Task: estimate the rev-vdW-DF2//r2SCAN+rVV10 result for the reaction AsH3(g) + Cl* → AsH2* + HCl(g) (exchange with a surface group; the molecule's H atom bonds to the surface group's Cl atom, and the rest of the molecule stays on the surface) at a surface Ga atom on otherwise clean GaAs(111)A-2×2 (a neighbouring As bears H, 1.66 nm² cell) (remark: not checked against measurements).
Answer: adsorption energy of the reactant before it reacts (negative values mean binding) -0.45 eV, reaction energy ΔE, separated reactants → separated products 0.91 eV, energy of the adsorbed products relative to the separated reactants, before desorption 0.54 eV and energy of desorption of the gaseous product 0.37 eV